DFT results

PBE0+SOC predicts that ordered Ga0.5Al0.5BSb2 [Pmm2, orthorhombic] (biaxially strained by +2% in the (001) plane) has a volume of 23.7 Å^3/atom.